## C4H6N2S2Sn (Pmmn), at p = 4 GPa
rVV10 results
effective mass of electrons: 0.86 m_0

## R-Nb2O5 (C2/m), (100) biaxial strain, ε = -0.75%
LDA results
effective mass of electrons: 0.60 m_0
experiment: unstrained Nb2O5 (phase not stated): electron mass 3 m_e (density-of-states)

## BaSr3O3 (Imm2), (001) biaxial strain, ε = +1%
PBEsol results
remark: doubtful: the gap is so narrow that the bands may be inverted
effective mass of electrons: 0.24 m_0

## SiC (P3m1), uniaxial strain ∥ [1-100]: -2%
r2SCAN results
effective mass of electrons: 0.35 m_0
experiment: unstrained SiC (phase not stated): electron mass 0.6 m_e

## K2CaPbI6 (Fm-3m), on the lattice of K2CaPbBr6
PBEsol+D3(BJ) results
effective mass of electrons: 0.28 m_0

## LiLaS2 (R-3m)
PBEsol results
effective mass of electrons: 0.51 m_0

## LiBi4Ta3O14 (C2/c)
PBEsol results
remark: doubtful
effective mass of electrons: 1.28 m_0

## ZnS (P6_3mc), uniaxial strain ∥ [11-20]: +2.4%
r2SCAN results
effective mass of electrons: 0.19 m_0
experiment: unstrained ZnS (phase not stated): electron mass 0.28 m_e (at Γ)

## pyrite-type PtN2, uniaxial strain ∥ [001]: +1%
r2SCAN results
effective mass of electrons: 0.55 m_0

## K2NaGeOF5 (I4mm)
r2SCAN results
effective mass of electrons: 0.59 m_0

## CIN (Pmmn)
PBEsol+D3(BJ) results
effective mass of electrons: 1.30 m_0

## C4H10N4S2 (P2_1/c)
HSE06+D3 results
effective mass of electrons: 1.17 m_0

## YGaO3 (Pm-3m), lattice fixed to that of LaGaO3
HSE06 results
effective mass of electrons: 0.51 m_0

## AcCd2BiO6 (R3), biaxially strained by -3.6% in the (0001) plane, cell otherwise fixed
r2SCAN results
effective mass of electrons: 0.30 m_0

## CsSrBi (P4/nmm), at p = 3 GPa
mBJ results
effective mass of electrons: 0.25 m_0

## NaMgYI6 (P312)
PBEsol results
effective mass of electrons: 0.63 m_0